DFT results

Task: estimate the HSE06 result for MgCd2Zn3S6 (P3m1) (P3m1 order with 29% unlike pairs).
Answer: energy per atom referenced to the P3m1-ordered phase with 14% unlike pairs 0.880 meV atom⁻¹